Calculated properties

With v2-sregTM, we obtain for CrFePt6 (No. 123) an electronic DOS in a window of about ±0.2 eV centered on the Fermi energy of 1.063 states/eV per atom, a spin polarisation near the Fermi level of 28.48 % and a largest single-site spin moment (m_max) of 3.354 μB.

With DFT-PBEsol, we obtain for Ru8Ge (No. 139) an electronic DOS in a window of about ±0.2 eV centered on the Fermi energy of 0.866 states/eV per atom.